DFT results

When tris(tert-butoxy)(hydroxy)silane adsorbed on a full inhibitor layer of (dimethylamino)trimethylsilane (bound by SiMe3(NMe2) + H* → SiC3H9* + C2H7N; 0.7 per nm²) on methylated amorphous SiO2 with 2.8 × 10¹⁴ Si-CH3/cm² and 1.4 × 10¹⁴ OH/cm² (SiOCH model) (1.45 nm² surface unit cell, gas-phase pressure of 10 Pa) is calculated with transition-state theory on rev-vdW-DF2//r2SCAN+rVV10 (remark: not checked against measurements; one patch of a glass that a learned potential made; the slab may have a lower form; with estimated vibrations), the log10 of the equilibrium fractional coverage by the intact molecule, ignoring reactions (250 °C) is -8.2.